Q: What does HSE06 hybrid DFT give for HfMo₄Si₄Zr₃ (Pm, monoclinic) (remark: doubtful: it includes the strain energy of another functional's geometry)?
A: The formation energy is -0.80 eV per atom.

Q: What does PET-OMat-S (machine-learned potential) give for Ti4AlSiC2 (P-6m2)?
A: The formation energy is -0.78 eV per atom.

Q: What does HSE06 hybrid DFT give for Au₅Cu₄ (I4/mmm, tetragonal) (remark: doubtful: it includes the strain energy of another functional's geometry)?
A: The formation energy is -0.06 eV per atom.

Q: What does optB88-vdW give for Zr6IrSb2 (P-62m) (remark: doubtful: it includes the strain energy of another functional's geometry)?
A: The formation energy is -0.70 eV per atom.

Task: estimate the HSE06 hybrid DFT result for ZrRhCuSi2 (I-4m2) (remark: doubtful: it includes the strain energy of another functional's geometry).
Answer: formation energy -0.85 eV per atom

Q: What does PET-OMat-S (machine-learned potential) give for GaScTa (P4/nmm, tetragonal)?
A: The formation energy is -0.38 eV per atom.

Task: estimate the SevenNet-l3i5 (machine-learned potential) result for Lu₃Ni₂Pb₃Pd (P6̄2m, hexagonal).
Answer: formation energy -0.48 eV per atom

Task: estimate the PET-OMAD-S (machine-learned potential) result for Pd₂RuSc₃ (P4/mmm, tetragonal).
Answer: formation energy -0.83 eV per atom

Q: What does r2SCAN meta-GGA give for Au₅Sn (C2/m, monoclinic)?
A: The formation energy is 0.00 eV per atom.
As measured, Au5Sn (ζ′, hcp, R32) has a formation enthalpy of -34.8 kJ/mol, or -0.0601 eV/atom.

Task: estimate the SOGGA result for C₂N₃Zr₅ (I4/mmm, tetragonal) (remark: doubtful: it includes the strain energy of another functional's geometry).
Answer: formation energy -1.56 eV per atom

Q: What does SevenNet-0 (machine-learned potential) give for HfSnO4 (P2/c)?
A: The formation energy is -2.62 eV per atom.

Q: What does N12 give for AlCOY (R3̄m, rhombohedral) (remark: doubtful: it includes the strain energy of another functional's geometry)?
A: The formation energy is -1.57 eV per atom.